compound & symmetry & system & theory & surface energy [J/m2] \\
\hline
Sn$_{6}$InCu$_{3}$Au$_{2}$ & P-3m1, no. 164 & (10-10) face, 7.4 Å thick film & PET-OMat-S (machine-learned potential) & 0.52 \\
Rb$_{3}$BAs$_{2}$ & C2/c, no. 15 & (110) face, 6.5 Å thick film & DFT-PBEsol & 0.21 \\
TiBaH$_{4}$ & R-3m, no. 166 & (11-20) face, 5.2 Å thick film & DFT-PBEsol & 0.21 \\
Mo$_{8}$W$_{2}$Ta & C2/m, no. 12 & (001) face, 17.8 Å thick film & EAM (force field) & 2.91 \\